C₆H₄BaN₂O₅ (#2)
functional: r2SCAN+rVV10
electron DOS mass mde: 8.2 m₀
effective density of states in the conduction band at 300 K: 5.9e+20 cm^-3
energy separation to the next conduction band: 0.02 eV
effective mass of a hole (m*h): 4.7 m₀
mh* (DOS): 9.0 m₀
effective valence band density of states (300 K): 6.8e+20 cm^-3

Fr₂NaHoCl₆ (francium sodium holmium chloride) (#225)
functional: r2SCAN+rVV10
electron DOS mass mde: 3.9 m₀
effective density of states in the conduction band at 300 K: 1.9e+20 cm^-3
energy separation to the next conduction band: 0.00 eV
effective mass of a hole (m*h): 2.5 m₀
mh* (DOS): 9.6 m₀
effective valence band density of states (300 K): 7.4e+20 cm^-3

Rb₂Tc₃Se₆ (rubidium technetium selenide) (#15)
functional: r2SCAN+rVV10
electron DOS mass mde: 23 m₀
effective density of states in the conduction band at 300 K: 2.7e+21 cm^-3
energy separation to the next conduction band: 0.00 eV
effective mass of a hole (m*h): 1.7 m₀
mh* (DOS): 2.6 m₀
effective valence band density of states (300 K): 1.1e+20 cm^-3

Rb₂LiCoF₆ (rubidium lithium cobalt fluoride) (#71)
functional: r2SCAN+U
electron DOS mass mde: 26 m₀
effective density of states in the conduction band at 300 K: 3.3e+21 cm^-3
splitting between the lowest CB and the next like-spin CB: 0.15 eV
effective mass of a hole (m*h): 30 m₀
mh* (DOS): 19 m₀
effective valence band density of states (300 K): 2.1e+21 cm^-3

CsTl₂BrF₂ (#11)
functional: r2SCAN+rVV10
electron DOS mass mde: 1.6 m₀
effective density of states in the conduction band at 300 K: 5.1e+19 cm^-3
energy separation to the next conduction band: 0.25 eV
effective mass of a hole (m*h): 3.0 m₀
mh* (DOS): 2.8 m₀
effective valence band density of states (300 K): 1.2e+20 cm^-3

Ag2CuZnCl6 (P1)
functional: DFT-r2SCAN
electron DOS mass mde: 4.1 m₀
effective density of states in the conduction band at 300 K: 2.1e+20 cm^-3
splitting between the lowest CB and the next like-spin CB: 2.72 eV
energy of the opposite-spin conduction band minimum above the CBM: 2.37 eV
effective mass of a hole (m*h): 2.3 m₀
mh* (DOS): 2.6 m₀

Ba2GdMoO6 (C2/m)
functional: r2SCAN+U
electron DOS mass mde: 1.8 m₀
effective density of states in the conduction band at 300 K: 6.2e+19 cm^-3
splitting between the lowest CB and the next like-spin CB: 0.22 eV
effective mass of a hole (m*h): 4.3 m₀
mh* (DOS): 7.8 m₀
effective valence band density of states (300 K): 5.4e+20 cm^-3

BaCr10O15 (Cmce)
functional: r2SCAN+U
electron DOS mass mde: 6.0 m₀
effective density of states in the conduction band at 300 K: 3.7e+20 cm^-3
splitting between the lowest CB and the next like-spin CB: 0.00 eV
effective mass of a hole (m*h): 17 m₀
mh* (DOS): 9.0 m₀
effective valence band density of states (300 K): 6.8e+20 cm^-3